DFT results

formula, space group, system, method, remark, result
bare Cu(111) surface, -, "reaction RuO4 → RuO3* + O* at a full inhibitor layer of benzotriazole (bound by benzotriazole → C6H4N3* + ½ H2; 4.7 per nm²), at a gas pressure of 10 Pa, in a 1.48 nm² simulation cell", transition-state theory on optB88-vdW//r2SCAN+rVV10, "not checked against measurements; from a constrained structure, not a true saddle; the adsorbed precursor is ionized, so this holds only at about one per cell; the inhibitors move aside, over an unknown barrier; the rate leaves out the wait in a deeper state, so may be far too fast; the top may be a constrained point on the way into the layer; with estimated vibrations", "log10 of the surface reaction rate constant relative to the adsorbed state, k in s⁻¹, T = 250 °C -3.7"
anatase TiO2 co-doped with 2 Al and 1 Mo on Ti sites per 16 formula units, -, "minimum-energy configuration among those examined, no residual stress, sp. gr. P-4m2, anatase parent-cell axes (a ≤ b)", r2SCAN+rVV10, not checked against measurements, lattice parameter a 3.759 angstrom; lattice constant b 3.759 angstrom; cell length c 9.499 angstrom; V per formula unit 33.56 Å³
monoclinic HfO2, P21/c, "interstitial Au, net spin 1 μB at charge +2 and 0 μB at charge +1", r2SCAN, one charge is never the lowest (negative U); such values missed their lab check, energy released on relaxing charge state +2 from the equilibrium geometry of charge state +1 to its own 1.55 eV; energy released on relaxing charge state +1 from the equilibrium geometry of charge state +2 to its own 1.65 eV
the gas-phase reaction GeH3Et → GeH3 + Et, -, -, ωB97M(2)//PBE0-D3(BJ), -, bond dissociation enthalpy at 298 K 317.4 kJ mol⁻¹
reaction 6 Al(C2H5)3(g) + Ru(CO)4(g) → RuAl6(s) + 9 C2H4(g) + 9 C2H6(g) + 4 CO(g), -, -, rev-vdW-DF2, "this method missed its lab check, putting depositions too far uphill", reaction energy from total electronic energies 0.93 eV; reaction free energy at 200 °C with each gas at 1 bar -8.49 eV; reaction free energy at 300 °C with each gas at 1 bar -10.32 eV; reaction free energy at 400 °C with each gas at 1 bar -12.09 eV
gas-phase dissociation AlMe2(dmae) → AlMe(dmae) + CH3, -, dmae: 2-dimethylaminoethoxo, ωB97M-V//ωB97X-D3(BJ), not checked against measurements, D_0 3.85 eV
pyridine adsorbed on bare In0.5Ga0.5As(110), -, molecularly adsorbed at 0.69 per nm², RPBE-D3//r2SCAN+rVV10, the same calculation in r2SCAN+rVV10 missed its lab check; the alloy is an ordered stand-in, ΔE_ads (negative means binding) -1.02 eV
gaseous ZnMe(OH), -, name: hydroxo(methyl)zinc, CCSD(T)//ωB97X-D3(BJ), not checked against measurements, vertical ionisation energy (VIE) 10.73 eV; AIE 10.14 eV
Ca-alloyed RP Sr3Ti2O7 (1 Sr → Ca per 2 f.u.), -, "stress-free, space group P1, the ideal Ruddlesden-Popper cell's axes a ≤ b", PBEsol on r2SCAN+rVV10 geometries, not checked against measurements, average titanium Born charge along a 7.02 e; average Born effective charge of Ti along the b axis 7.01 e; average Born effective charge of Ti along the c axis 5.84 e; average oxygen Born charge along a -3.05 e; average Born effective charge of O along the b axis -3.05 e; average Born effective charge of O along the c axis -2.82 e
"OH- and H-passivated Si(100)-2×1 (one of each per dimer, OH lining one side of the row and H the other)", -, "O atom (in Cl2MoO2; bonded to Mo) of reacted MoO2Cl2 (inserted into a surface Si-Si bond), adsorption density 0.85 nm⁻²", r2SCAN+rVV10, other products may be lower, r(O-Mo) 1.66 angstrom; z coordinate relative to the highest non-hydrogen atom of the slab without adsorbate 1.5 angstrom
amorphous SiO2 with 4.1 OH per 100 Å² of surface, -, "reaction [C2F3O2]* + Ru(EtCp)2 → EtCp* + [C2F3O2]Ru(EtCp) (Ru(EtCp)2 = bis(ethylcyclopentadienyl)ruthenium) at a full inhibitor layer of CF3COOH (bound by CF3COOH + OH* → C2O2F3* + H2O; 3.4 per nm²), simulation cell cross-section 1.45 nm²", optB88-vdW//r2SCAN+rVV10, "not checked against measurements; from a constrained structure, not a true saddle; one patch of a glass that a learned potential made; the slab has a lower form", ΔETS (vs. separated reactants) 2.17 eV
Zr5AlSn3, P63/mcm, r2SCAN structure, PBEsol + Boltzmann transport with a constant mean free path, not checked against measurements, transverse orbital magnetoresistance Δρ/ρ at Bλ = 100 T nm (averaged over three axes) 4.8 %; transverse orbital magnetoresistance Δρ/ρ at Bλ = 1000 T nm (averaged over three axes) 93 %; orbital LMR at B × MFP = 100 T nm (mean of three axes) 2.1 %; orbital LMR at B × MFP = 1000 T nm (mean of three axes) 29 %